[r2SCAN] MgAl2Se4 (No. 121) (remark: without LO-TO splitting): highest Γ-point phonon frequency = 418 1/cm